Computed values

Crystal & Space group & Case & Method & Remark & Result \\
\hline
amorphous In-Ga-Zn oxide (In:Ga:Zn = 4:1:1) & - & O atom (bonded to 4 In; 3.81 Å from the defect) (the higher in coupling of 2 such) at an O vacancy holding one H (charge -1; as H on metal; the missing O was bonded to 1 In and 2 Ga; nearest metals Ga at 1.6 Å, In at 1.7 Å, Ga at 2.1 Å, In at 3.5 Å and In at 3.6 Å) & HSE06 on r²SCAN geometries & such values missed their lab check; a learned potential made the glass; it may ionize in a larger cell; metals trap two of the electrons, and in HSE06 such forms are almost never as stable as charge +1 & ¹⁷O QCC (C_Q) 2.30 MHz \\
atomic N adsorbed on α-quartz SiO2(0001) with 9.7 F per nm² & - & coverage 0.70 per nm², reacted: NO (with O from the surface, on Si) & RPBE-D3//r²SCAN+rVV10 & not checked against measurements; other products may be lower & ΔE$_{ads}$, reactive, from the gas phase (exothermic < 0) -0.90 eV \\
SiC & F-43m & under a constant hydrostatic pressure of 4 GPa, in tension along [100], other stresses relaxed, stress and strain counted from the hydrostatic state & r²SCAN & - & d(Si–C) of the most stretched bond at tensile strain ε = 27.5% 2.035 Å; d(Si–C) of the most stretched bond at tensile strain ε = 30% 2.056 Å; d(Si–C) of the most stretched bond at tensile strain ε = 32.5% 2.077 Å; d(Si–C) of the most stretched bond at tensile strain ε = 35% 2.095 Å; d(Si–C) of the most stretched bond at tensile strain ε = 37.5% 2.112 Å; d(Si–C) of the most stretched bond at tensile strain ε = 40% 2.127 Å \\
HCl-induced splitting of TiF$_3$-OTi(OH)$_3$ (TiO$_2$ model cluster) at its Ti–O bond under aqueous conditions & - & 1 M pre-complexed etchant, +3 explicit H2O, new metal-ligand bond forms first & r²SCAN-D4/SMD//B3LYP-D4 & this method missed its lab check; a structure keeps a stray imaginary mode; includes the metal's uptake of water; the metal may hold too few waters; forms with a further bridge, which can be much lower, were left out & Gibbs energy of the 2nd intermediate with respect to the infinitely separated reactants at 25 °C (bond retained, new group other than water coordinated to the metal) -21.0 kJ/mol \\
wurtzite GaN & P63mc & B on Ga's site next to Mn on Ga's site, charge +1, spin 3/2, about C1 symmetry, nucleus: N with 1 Mn at 1.88 Å and 3 Ga at 2.00 to 2.01 Å, 1.88 Å from the atom with the most spin & DD-PBE0 on HSE06 geometries & - & ¹⁴N Fermi contact hyperfine constant -3.21 MHz; ¹⁴N anisotropic hyperfine constant b (A∥ = a + 2b) -2.19 MHz; e²Qq/h (¹⁴N) 1.35 MHz; Voronoi atomic spin population ρ -0.073 electrons \\
bond scission of adsorbed CHCHNCH that gives CHCHN* and CH* on the Al-terminated (100) surface of NiAl & - & - & rev-vdW-DF2 & - & d(N–C) at the transition state for the bond being cleaved 2.16 Å; modulus of the imaginary harmonic frequency of the transition structure on a rigid slab 324 cm⁻¹; net adsorbate charge at the transition state from Bader analysis -3.38 e; zero-point energy correction to the forward activation energy -0.06 eV \\
fluorinated anatase TiO2(101), with 5.2 terminal F and 5.2 bridging F per nm² & - & C atom (bonded to O and 2 C; one of 2 alike) of intact adsorbed acetylacetone (enol), coverage 0.86 per nm² & PBEsol ΔSCF on r²SCAN+rVV10 geometries & its lab check passed, but had no case like this; a bond of the surface opens & E$_B$(C 1s) (adsorbate-free surface E$_{vac}$ = 0, calibrated to one experimental line) 293.90 eV \\
amorphous In-Ga-O with In:Ga = 2:1 & - & O atom (bonded to 3 In and 1 Ga; 2.69 Å from the defect) at an O vacancy holding two H (charge +2; as one H on metal and a hydroxyl; the missing O was bonded to 1 In and 2 Ga; nearest metals Ga at 1.8 Å, Ga at 2.0 Å, In at 2.6 Å, In at 3.3 Å and In at 3.3 Å) & LAK on r²SCAN geometries & such values missed their lab check; a learned potential made the glass; includes a lasting rearrangement of the glass & ¹⁷O QCC (C_Q) -1.68 MHz \\
amorphous In-Ga oxide (In:Ga = 1:5) & - & Ga atom (bonded to 5 O at 1.87 to 2.14 Å), defect-free, quenched sample 3 & r²SCAN & such values missed their lab check; a learned potential made the glass & C_Q(⁷¹Ga) -18.9 MHz; quadrupolar asymmetry 0.64 \\
Ti(CH3)2Cp2 adsorbed on Si/Ti-terminated Ti5Si3(0001) & - & - & detailed balance with unit sticking on rev-vdW-DF2 & this method missed its lab check on binding energies; the program warned about an electronic state & log10 of the thermal desorption rate constant k$_{des}$ in s⁻¹ at 200 °C -1.1; log10 of the thermal desorption rate constant k$_{des}$ in s⁻¹ at 300 °C 2.2; log10 of the thermal desorption rate constant k$_{des}$ in s⁻¹ at 400 °C 4.6 \\
entrance-channel complex of gas-phase protonolysis, WO$_2$Cl$_2$ + CH$_3$C(O)OH → WO$_2$(CH$_3$C(O)O)Cl + HCl & - & S = 0 & ωB97X-D3(BJ) & - & entropy minus the summed entropies of the isolated reactants, all at 1 bar and 298 K -171.6 J/(mol K); length of the additional O-H bond between the two reactants 1.62 Å; O-H Mayer bond order (extra bond between the reactants) 0.12; net charge of the first reactant fragment from Hirshfeld population analysis -0.21 e \\
Ge on Si's site near the interface of HfO2/SiO2 on Si(001) & - & 2.5 Å into the amorphous SiO2 from interface 2, the first interface of SiO2 with HfO2, at a site bonded to 4 O & HSE06 & one site in one model & integrated spin density in charge state 0 0.00 Bohr magnetons; d(Ge–O), shortest bond of the Ge atom, q = 0 1.714 Å; intrinsic atomic orbital (IAO) partial charge of Ge in charge state 0 1.71 e \\
trimolybdenum silicide & Pm$\bar{3}$n, No. 223 & $\mathrm{Nb_{Si}}$ defect & PBEsol on r²SCAN geometries & not checked against measurements & heat of solution of niobium (references: bulk Nb and bulk Si) 2.43 eV \\
reconstructed NH$_2$- and NH-terminated amorphous Si$_3$N$_4$ surface with 5.2 HF/nm² added & - & recoil ejection of NH3 from the surface, single trajectory, 0.5899 eV kick to the whole NH$_3$ along the outward normal, not covalently bound, N 2.21 Å below the topmost atom, 1.16 nm² surface cell at 0 K & r²SCAN molecular dynamics & may be off, as the trajectory didn't conserve energy well; a learned potential made the glass & normal component of the NH$_3$ kinetic energy after 20.8 fs 0.53 eV; normal component of the NH$_3$ kinetic energy after 41.8 fs 0.44 eV; normal component of the NH$_3$ kinetic energy after 65.8 fs 0.35 eV; normal component of the NH$_3$ kinetic energy after 91.3 fs 0.30 eV; normal component of the NH$_3$ kinetic energy after 119.8 fs 0.26 eV; normal component of the NH$_3$ kinetic energy after 149.8 fs 0.23 eV \\
amorphous In-Ga-Zn-O (In:Ga:Zn = 1:2:1) & - & O atom (bonded to 2 In and 2 Zn; 2.99 Å from the defect) at an O vacancy holding one H (charge +1; as H on metal; the missing O was bonded to 2 Ga and 1 Zn; nearest metals Ga at 1.7 Å, Zn at 2.2 Å, Ga at 2.9 Å, Ga at 3.0 Å and Zn at 3.3 Å) & r²SCAN & such values missed their lab check; a learned potential made the glass; includes a lasting rearrangement of the glass; the sign means little, as η is near 1 & ¹⁷O QCC (C_Q) 1.70 MHz; quadrupolar asymmetry 0.97 \\
(V_O + H) complex near the SiO$_2$/4H-SiC interface, polar faces & - & 2.6 Å into the amorphous SiO$_2$ from interface 1, the Si face (0001) of 4H-SiC against SiO$_2$ & HSE06 & one site in one model; the passivant doesn't stay bonded at the defect; this method missed its lab check & thermodynamic transition level ε(+1/0) relative to the 4H-SiC valence band maximum 1.42 eV; thermodynamic transition level ε(0/-1) relative to the 4H-SiC valence band maximum 2.51 eV \\